Computed values

ordered Si1.5Sn0.5C (space group Cmc21); MACE-MPA-0 (machine-learned potential); elastic Debye temperature: 466.3 K
L12 TiCo3 (space group Pm-3m), (111) slab, 8.2 Å thick layer; r²SCAN (remark: doubtful); density of states within about 0.2 eV of the Fermi level: 0.830 states/eV per atom; spin polarisation near the Fermi level: -73.88 %; largest spin moment on one atom: 1.550 μB
In3GaSe4, sheet; HSE06; calculated band gap: 2.54 eV
NbB2 (space group Cmmm); RPBE; volume: 9.5 Å³/atom
Ge5C3 (space group P-43m); PET-OMat-S (machine-learned potential); Poisson's ratio (Hill average): 0.213; Vickers hardness (empirical estimate): 13.43 GPa; longitudinal speed of sound in a polycrystal: 6.580 km/s; transverse speed of sound in a polycrystal: 3.975 km/s; elastic Debye temperature: 533.9 K
Ge2Si (space group I4/mmm), 2D form, 2 ML; rev-vdW-DF2; mean distance to the nearest neighbour: 2.709 Å; height between the outermost atoms: 8.312 Å; mean spacing of the layers: 5.361 Å
PtCuGaAs (space group P3m1), (11-20) slab, 5.7 Å thick layer; PBEsol; work function: 4.76 eV
zinc-blende InP (space group F-43m), (110) slab, 16.7 Å thick layer; PBEsol; ionization potential: 5.18 eV [measured: ionisation energy = 5.68 eV (single crystal, (110) face, photoelectric threshold)]